{"compound": "cubic LiCu2Al", "space_group": "Fm-3m", "method": "r2SCAN", "magnetic moment per atom [μB per atom]": 0.00}
{"compound": "orthorhombic BAsH4", "space_group": "Amm2", "method": "r2SCAN+rVV10", "magnetic moment per atom [μB per atom]": 0.00}
{"compound": "orthorhombic manganese diphosphide", "space_group": "Pnnm", "method": "r2SCAN", "magnetic moment per atom [μB per atom]": 0.00}
{"compound": "monoclinic KTaMo2O9", "space_group": "Cm", "method": "r2SCAN", "magnetic moment per atom [μB per atom]": 0.00}